## surface-fluorinated (-111)-oriented monoclinic HfO2 (fluorine areal density 18.3 nm⁻²), In atom (bonded to 2 C, and to F of the surface) of intact adsorbed InMe3, areal coverage of 0.76 per square nanometer
r2SCAN ΔSCF on r2SCAN+rVV10 geometries results
remark: its lab check passed, but had no case like this; the surface is metastable, as it has a lower form; partly dissociated, with a bond stretched by over 18%; its calibration, in a metal, may not carry over; at best metastable, as a reacted form is lower; a bond of the surface opens
In 3d5/2 core ionization energy (relative to the vacuum level of the surface with no adsorbate, calibrated using one experimental peak): 452.19 eV

## (2×1)-reconstructed Ge(100) surface with one Ge–SH and one Ge–H per dimer, all Ge–SH on the same side of the row, In atom (in C2H6In; bonded to 2 C, and to 2 S of the surface) of the adsorbed product of the step S-H* + InMe3 → S-InMe2* + CH4, areal coverage of 0.78 per square nanometer
r2SCAN ΔSCF on r2SCAN+rVV10 geometries results
remark: its lab check passed, but had no case like this; its calibration, in a metal, may not carry over; the product may have lower forms
In 3d5/2 core ionization energy (relative to the vacuum level of the surface with no adsorbate, calibrated using one experimental peak): 449.32 eV

## (2×1)-reconstructed Si(100) surface with one Si–NH2 and one Si–H per dimer, all Si–NH2 on the same side of the row, In atom (in C2H6In; bonded to 2 C, and to 2 N of the surface) of the adsorbed product of the step N-H* + InMe3 → N-InMe2* + CH4, areal coverage of 0.85 per square nanometer
HSE06 ΔSCF on r2SCAN+rVV10 geometries results
remark: its lab check passed, but had no case like this; its calibration, in a metal, may not carry over; the product may have lower forms
In 3d5/2 core ionization energy (relative to the vacuum level of the surface with no adsorbate, calibrated using one experimental peak): 448.44 eV

## bare InAs(110) surface, surface In atom (bonded to 3 As, and to N of the adsorbate; 0.2 Å below the adsorbate-free surface's top heavy atom) beside the adsorbed product of the step NH3 → NH2* + H* (NH3 dissociates at a bond to H), areal coverage of 0.64 per square nanometer
HSE06 ΔSCF on r2SCAN+rVV10 geometries results
remark: its lab check passed, but had no case like this; its calibration, in a metal, may not carry over; the product may have lower forms
In 3d5/2 core ionization energy (relative to the vacuum level of the surface with no adsorbate, calibrated using one experimental peak): 448.69 eV

## bixbyite (Ia-3) In2O3 with a hydroxylated (111) face carrying bridging OH at an areal density of 3.4 nm⁻², surface In atom (bonded to 5 O; 1.5 Å below the adsorbate-free surface's top heavy atom) beside the adsorbed product of the step O-GaMe2* + H2O → O-GaMe(OH)* + CH4 (earlier: GaMe3 binds at O-H and loses Me as CH4), areal coverage of 0.56 per square nanometer
r2SCAN ΔSCF on r2SCAN+rVV10 geometries results
remark: its lab check passed, but had no case like this; its calibration, in a metal, may not carry over; the product may have lower forms
In 3d5/2 core ionization energy (relative to the vacuum level of the surface with no adsorbate, calibrated using one experimental peak): 448.76 eV